Simulation summary

trigonal KBiZn2Te4 [P-3m1, #164]; HSE06; atomic volume 33.2 Å^3/atom
rhombohedral NaNdTe2 [R-3m, #166]; PBE (remark: 4f moments left out); magnetic moment 0.00 μB per atom